DFT results

Q: What does HISS give for O-deficient site (V_O) with added S close to the a-SiO2/a-InGaZnO4 interface (1.2 Å into the amorphous InGaZnO4 from interface 2) (remark: one site in one model; shallow levels aren't counted)?
A: The charge state stable throughout the band gap of amorphous InGaZnO4 is 0.00 e.

Q: What does HSE06 give for an O vacancy with added 2 H near the interface of amorphous Al2O3 on amorphous InGaZnO4 (0.4 Å into the amorphous Al2O3 from interface 2) (remark: one site in one model; shallow levels aren't counted; the passivant doesn't stay bonded at the defect; includes a wider rearrangement of the stack)?
A: The charge state stable throughout the band gap of amorphous InGaZnO4 is 4 e.